bare Pt(111) surface, surface Pt atom (bonded to H and 9 Pt; level with the adsorbate-free surface's top heavy atom; one of 4 alike) beside reacted SiH3(NiPr2) (split into C6H14NSi (on Pt) and 3 × H (on Pt)), coverage 0.94 per nm² by r²SCAN ΔSCF on r²SCAN+rVV10 geometries (remark: its lab check passed, but had no case like this; other products may be lower) → Pt 4f7/2 core-level binding energy (CLBE, Fermi-level reference, aligned to one measured peak) 70.88 eV, Pt 4f7/2 core-level shift with respect to the substrate line -0.19 eV, Pt 4f7/2 initial-state shift vs. the substrate line -0.39 eV, final-state contribution to the Pt 4f7/2 core-level shift relative to the substrate peak 0.20 eV